First-principles data

gas-phase reaction of MoCl4 with H2S giving the oxidative-addition product MoH(SH)Cl4
functional: PW6B95-D3(BJ)//ωB97X-D3(BJ)
remark: the same calculation in ωB97M-V missed its lab check on activation energies
activation enthalpy at 298 K (from separated reactants, triplet path): 219.3 kJ/mol

protolytic elimination of HCl from WCl6 + H2O2 to form W(OOH)Cl5 in the gas phase
functional: CCSD(T)//ωB97X-D3(BJ) (ωB97X-V for some structures)
remark: the same calculation in ωB97M-V missed its lab check on activation energies; its basis overbinds saddles with such heavy atoms, so the barrier is probably too low
activation enthalpy at 298 K (from separated reactants, singlet path): 77.8 kJ/mol

protolytic elimination of CH4 from In(CH3)2F + HF to form In(CH3)F2 in the gas phase
functional: PBE0-D3(BJ)//ωB97X-D3(BJ)
remark: the same calculation in ωB97M-V missed its lab check on activation energies
activation enthalpy at 298 K (from separated reactants, singlet path): 24.0 kJ/mol

protolytic elimination of HCl from VOCl3 + H2O2 to form VO(OOH)Cl2 in the gas phase
functional: PW6B95-D3(BJ)//ωB97X-D3(BJ)
remark: the same calculation in ωB97M-V missed its lab check on activation energies
activation enthalpy at 298 K (from separated reactants, singlet path): 47.1 kJ/mol

the gas-phase silylation NbH3Cp2 + SiH4 → NbH2(SiH3)Cp2 + H2
functional: PW6B95-D3(BJ)//ωB97X-D3(BJ)
remark: not checked against measurements; a lower saddle may exist
activation enthalpy at 298 K (from separated reactants, singlet path): 192.8 kJ/mol

gas-phase reaction Mo((CH3)3CN)2(N(CH3)2)2 + SiH3OH → Mo((CH3)3CN)2(N(CH3)2)(OSiH3) + HN(CH3)2, second reactant: a molecular model of a lone silanol, in its smallest model; surface modeled: silica
functional: PW6B95-D3(BJ)//ωB97X-D3(BJ)
remark: not checked against measurements
activation enthalpy at 298 K (from separated reactants, singlet path): -14.5 kJ/mol

protolytic elimination of HCl from MoO(CH3O)Cl3 + CH3OH to form MoO(CH3O)2Cl2 in the gas phase
functional: r²SCAN-D4//ωB97X-D3(BJ)
remark: the same calculation in ωB97M-V missed its lab check on activation energies
activation enthalpy at 298 K (from separated reactants, singlet path): -14.8 kJ/mol

protolytic elimination of CH4 from SiF3CH3 + HF to form SiF4 in the gas phase
functional: PW6B95-D3(BJ)//ωB97X-D3(BJ)
remark: the same calculation in ωB97M-V missed its lab check on activation energies
activation enthalpy at 298 K (from separated reactants, singlet path): 141.2 kJ/mol

protolytic elimination of HF from SiF2I2 + HI to form SiFI3 in the gas phase
functional: ωB97M-V//ωB97X-D3(BJ)
remark: this method missed its lab check on activation energies
activation enthalpy at 298 K (from separated reactants, singlet path): 171.5 kJ/mol

protolytic elimination of HI from TaClI4 + HCl to form TaCl2I3 in the gas phase
functional: CCSD(T)//ωB97X-D3(BJ)
remark: the same calculation in ωB97M-V missed its lab check on activation energies; its basis overbinds saddles with such heavy atoms, so the barrier is probably too low
activation enthalpy at 298 K (from separated reactants, singlet path): 14.8 kJ/mol

the gas-phase reaction Hf(MeCp)2(CH3)2 + cyclo[OSiH2OSiH2] → Hf(OSiH2OSiH2(cyclo[C(CH3)CHCHCHCH]))(MeCp)(CH3)2, second reactant: a molecular model of a siloxane ring of two Si; surface modeled: silica
functional: ωB97M-V//ωB97X-D3(BJ)
remark: not checked against measurements; part of the path wasn't followed, so the barrier may be higher
activation enthalpy at 298 K (from separated reactants, singlet path): 78.6 kJ/mol

gas-phase oxygen transfer Ir(acac)(cod) + N2O → IrO(acac)(cod) + N2, acac: acetylacetonate, cod: 1,5-cyclooctadiene
functional: PW6B95-D3(BJ)//ωB97X-D3(BJ)
remark: the same calculation in ωB97M-V missed its lab check on activation energies; strong spin-orbit coupling is left out; a far lower saddle may exist
activation enthalpy at 298 K (from separated reactants, triplet path): 166.2 kJ/mol